DFT results

Calculations on an iron-on-zinc substitution in GaInZnO4 (space group R3m, No. 160) (ordered approximant, q = +2 defect with 4 unpaired e⁻) with HSE06 (remark: its small supercell probably lowers the symmetry) yield a distance from Fe to O (the 5th nearest O) of 2.07 Å and a stretching force constant between Fe and O (the 5th nearest O) of 2.0 eV/Å².

With PBEsol, we obtain for iron in an interstitial position in β-Ga2O3 (space group C2/m, No. 12) (defect charge +1, spin magnetic moment 3 μB) a distance from Fe to O (the nearest O) of 1.80 Å, a distance from Fe to O (the 2nd nearest O) of 1.94 Å, a distance from Fe to O (the 3rd nearest O) of 2.03 Å and a distance from Fe to Ga (the nearest Ga) of 2.34 Å.